First-principles data

| Crystal | Symmetry | System | Theory | Remark | Result | experiment |
|---|---|---|---|---|---|---|
| tetragonal TiVO4 (titanium vanadium oxide) | No. 119 | - | PET-OMat-S (machine-learned potential) | - | volume per atom 12 A^3/atom | - |
| K4HgP2 | R-3m | neutral P-on-Hg antisite, 28-atom cell | DFT (PBE) | - | net magnetic moment of the simulation cell (spin only) 1 μB; highest spin moment of any atom 0.145 μB | - |
| wurtzite gallium(III) phosphide | - | - | r2SCAN meta-GGA | doubtful: it includes the strain energy of another functional's geometry | E_f -0.5 eV per atom | GaP (sphalerite, F-43m): formation enthalpy = -24.4 kcal/mol (298 K, dissociation pressure) |
| rhombohedral caesium germanium bromide | - | aluminum substituting for germanium (Al_{Ge}), on 1 of 7 sublattice sites | r2SCAN meta-GGA | doubtful | net magnetic moment of the simulation cell (spin only) 1 μB | - |
| monoclinic NbWS3Se | No. 8 | sheet, 1L | DFT-LDA | - | density of states within about 0.2 eV of the Fermi energy 0.479 states/eV per atom | - |
| MgZrSb2 | R-3m | (11-20) surface, 4.0 Å film | DFT (PBEsol) | - | computed minimum vertical band gap 0.910 eV | - |
| InSb3Se3S3 | - | sheet | DFT (PBEsol) | doubtful | conduction band minimum below the vacuum level 4.6 eV | - |
| CeS | Fm-3m | (110) surface, 5.9 Å film | DFT (PBEsol) | - | average nearest-neighbor distance 2.740 angstrom; slab thickness between the outermost nuclei 4.060 angstrom; separation of the closest pair of atoms 2.675 angstrom | - |
| MgMn6AlGa2As3 | P-6m2 | - | DFT-LDA | - | magnetic moment per atom 0.9 Bohr magnetons per atom | - |
| TaNbW2S8 | P1 | Mo substituting for W (site 2 of 2), 1 in 4 | PBE+D3(BJ) | - | cell parameter a 3.232 angstrom; cell length b 5.609 angstrom; cell length c 12.39 angstrom; ⟨dNN⟩ (dopant site, 6-fold coordination) 2.421 angstrom; change in cell volume per atom -0.062 % | - |
| orthorhombic aluminium niobate (AlNbO4) | No. 60 | (010) surface plane, 11.3-Å-thick slab | r2SCAN+D3(BJ) | - | VBM depth below vacuum 7.1 eV | - |
| monoclinic InGa2AlAs2N2 | No. 8 | - | r2SCAN meta-GGA | - | mean N–neighbor distance (4 nearest neighbors) 2.107 angstrom; mean As–neighbor distance (4 nearest neighbors) 2.408 angstrom | - |